Calculated properties

Calculations on a neutral Si_Pt center in orthorhombic platinum silicide (32-atom host supercell) with GGA-PBEsol yield a density of states within about 0.4 eV of the Fermi level of 0.287 states/eV per atom.
With vdW-DF-C09, we obtain for an As_S center (next to 3 W) in trigonal VWS2Se2 (P3m1) (x_As = 12.5%) a density of states within about 0.4 eV of the Fermi level of 0.442 states/eV per atom, a spin polarisation near the Fermi level of -14.55 %, a net spin moment of the cell of 2.556 μB and a largest spin moment on one atom of 0.681 μB.
With GGA-PBE, we obtain for Ga substituting for Si (next to 4 Ge) in GeSi2C2Sn (P3m1) (25% Ga) a density of states within about 0.4 eV of the Fermi level of 0.156 states/eV per atom.
Calculations on rock salt lanthanum monoselenide with vdW-DF2 yield a density of states within about 0.4 eV of the Fermi level of 0.658 states/eV per atom.
Calculations on orthorhombic ReMoS4 (Pmma) with optB88-vdW yield a density of states within about 0.4 eV of the Fermi level of 0.416 states/eV per atom.
Calculations on monoclinic NbTaTi2O8 (Pm) with GGA-PBEsol (remark: doubtful) yield a density of states within about 0.4 eV of the Fermi level of 0.458 states/eV per atom.
With GGA-PBE, we obtain for TiSb2 (I4/mcm) a density of states within about 0.4 eV of the Fermi level of 0.423 states/eV per atom.
With GGA-PBE, we obtain for trigonal VMnCS (P3m1) a density of states within about 0.4 eV of the Fermi level of 0.735 states/eV per atom, a spin polarisation near the Fermi level of 5.98 % and a largest spin moment on one atom of 2.150 μB.
Calculations on a neutral v_Co center (site 2 of 3) in cubic Al9Co7 (Pm-3m) (32-atom host supercell) with optB86b-vdW yield a density of states within about 0.4 eV of the Fermi level of 0.542 states/eV per atom, a spin polarisation near the Fermi level of 4.18 %, a net spin moment of the cell of 1.325 μB and a largest spin moment on one atom of 0.220 μB.
Calculations on rhombohedral WSiC2 (R3m) with revTPSS yield a density of states within about 0.4 eV of the Fermi level of 0.399 states/eV per atom.
With GGA-PBEsol, we obtain for L10 FeNi (P4/mmm) a density of states within about 0.4 eV of the Fermi level of 0.799 states/eV per atom, a spin polarisation near the Fermi level of -25.62 % and a largest spin moment on one atom of 2.548 μB. In the lab, Fe0.5Ni0.5 (alloy, Fm-3m) shows an ordered moment of 2.6 μB (for Fe, neutron diffraction and magnetometry).
Calculations on a Zn_Li center in tetragonal CoLi6Cl8 (I4/mmm) (substitution level 1/12) with GGA-PBE (remark: doubtful) yield a density of states within about 0.4 eV of the Fermi level of 0.175 states/eV per atom and a spin polarisation near the Fermi level of -99.99 %.